First-principles data

Q: What does HSE06 give for an O vacancy near the interface of orthorhombic Hf0.5Zr0.5O2(100) on amorphous SiO2 (0.6 angstroms inside the SiO2 (amorphous) from interface 1) (remark: one site in one model; shallow levels aren't counted; includes a wider rearrangement of the stack)?
A: The preferred charge state with E_F at the top of the valence band of orthorhombic Hf0.5Zr0.5O2 is 2 e.

Task: estimate the TASK result for an O vacancy with added N near the interface of orthorhombic Hf0.5Zr0.5O2(100) on amorphous Al2O3 (0.7 Å into the amorphous Al2O3 from interface 1) (remark: one site in one model; shallow levels aren't counted; the passivant doesn't stay bonded at the defect; the defect moves or rebonds away from this site; includes a wider rearrangement of the stack; a more oxidized form may be more stable).
Answer: preferred charge state with E_F at the top of the valence band of orthorhombic Hf0.5Zr0.5O2 5 e and favored charge state at E_F = E_C of orthorhombic Hf0.5Zr0.5O2 -1 e